Computed values

cyclo[C(CHCH₃)CHCHCHCHCH]* on Mo(321) by rev-vdW-DF2 => shortest bond from adsorbate C to surface Mo 2.18 Å, longest C-C bond length within the adsorbate 1.52 Å